When CuSi2P3 [Imm2, orthorhombic] (at 12 GPa) is calculated with PET-OMAD-S (machine-learned potential), the mean lattice thermal conductivity at 300 K is 17.00 W/(m K) and the mean lattice thermal conductivity at 300 K with a single isotope of each element is 17.22 W/(m K).

We ran PET-OMAD-S+D3(BJ) (machine-learned potential) on Hf3SnO8 [P-43m, cubic] and found that its mean lattice thermal conductivity at 300 K is 3.758 W/(m K) and its mean lattice thermal conductivity at 300 K with a single isotope of each element is 3.765 W/(m K).

We ran PET-OMat-S+D3(BJ) (machine-learned potential) on GaSCl [R3m, rhombohedral] and found that its mean lattice thermal conductivity at 300 K is 4.526 W/(m K), its lattice thermal conductivity across the c axis at 300 K is 6.232 W/(m K), its lattice thermal conductivity along the c axis at 300 K is 1.112 W/(m K) and its mean lattice thermal conductivity at 300 K with a single isotope of each element is 4.638 W/(m K).

When CdHgS2 [P3m1, trigonal] is calculated with PET-OMat-S (machine-learned potential), the mean lattice thermal conductivity at 300 K is 2.391 W/(m K), the lattice thermal conductivity across the c axis at 300 K is 2.613 W/(m K), the lattice thermal conductivity along the c axis at 300 K is 1.947 W/(m K) and the mean lattice thermal conductivity at 300 K with a single isotope of each element is 2.422 W/(m K).

We ran PET-MAD-S 1.6 (machine-learned potential) on Hf3N4 [C2/m, monoclinic] and found that its mean lattice thermal conductivity at 300 K is 12.53 W/(m K) and its mean lattice thermal conductivity at 300 K with a single isotope of each element is 12.60 W/(m K).

When HfO2 [Pca21, orthorhombic] (-2% biaxial strain in the (001) plane) is calculated with PET-OMAD-S (machine-learned potential), the mean lattice thermal conductivity at 300 K is 12.79 W/(m K) and the mean lattice thermal conductivity at 300 K with a single isotope of each element is 12.84 W/(m K). Experiment gives unstrained HfO2 (phase not stated) a thermal conductivity of 1.14 W/(m K) (298 to 698 K).

We ran PET-OMat-S (machine-learned potential) on gamma-Ge3N4 [Fd-3m, cubic] and found that its mean lattice thermal conductivity at 300 K is 39.49 W/(m K) and its mean lattice thermal conductivity at 300 K with a single isotope of each element is 42.83 W/(m K).

When AgAlSe2 [P42/m] is calculated with DFT-PBEsol (remark: doubtful), the mean lattice thermal conductivity at 300 K is 1.275 W/(m K), the lattice thermal conductivity across the c axis at 300 K is 0.584 W/(m K), the lattice thermal conductivity along the c axis at 300 K is 2.657 W/(m K) and the mean lattice thermal conductivity at 300 K with a single isotope of each element is 1.287 W/(m K).